Formula, Symmetry, Case, Functional, Result
C6H12N2O6P2Zn2(011) surface, P21/c, half a layer of C termination above ONH3, r²SCAN+rVV10, offset of occupied surface levels above the VB edge 0.27 eV; onset of empty surface states below the bulk CB edge 2.02 eV; direction-averaged surface stress (tensile positive) -0.3 N/m
TaVO5(11-2) surface, P21/c, 2 O termination above half a layer of O and 2 V, DFT-r2SCAN, offset of occupied surface levels above the VB edge 1.14 eV; direction-averaged surface stress (tensile positive) 0.8 N/m
GaAlO3(100) surface, Pna21, 3 O termination above 2 O, DFT-r2SCAN, offset of occupied surface levels above the VB edge 0.91 eV; onset of empty surface states below the bulk CB edge 0.97 eV; direction-averaged surface stress (tensile positive) 2.2 N/m
In2Nb3F9, C2/m, "(110) surface, ending in InF over F", DFT-r2SCAN, offset of occupied surface levels above the VB edge 0.12 eV; direction-averaged surface stress (tensile positive) 0.0 N/m